DFT results

Crystal  System  Theory  Remark  Reaction barrier measured from the adsorbed reactant [eV]
the reaction Mo((CH3)3CN)N* → MoN* + (CH3)3CN* on Mo/N-terminated β-Mo2N(001)  -  RPBE//rev-vdW-DF2  the program warned about an electronic state  1.30
reaction Ru(acac)(CO)* → Ru(acac)* + CO* on Ru(0001)  acac: acetylacetonate  r2SCAN+rVV10//rev-vdW-DF2  the same calculation in rev-vdW-DF2 missed its lab check; the top lies below the separated reactants or products  0.08
splitting of surface-bound SiClF$_{2}$ into surface-bound SiClF and one fluorine adatom on the silicon/titanium-terminated (131) face of C54 TiSi$_{2}$ (a-axis shortest, c-axis longest)  -  optB88-vdW//rev-vdW-DF2  the same calculation in rev-vdW-DF2 missed its lab check  0.44
bond scission of adsorbed CH$_{3}$CH$_{2}$CHC that gives CH$_{3}$CHCHC* and H* on nickel (111)  -  RPBE//rev-vdW-DF2  -  1.05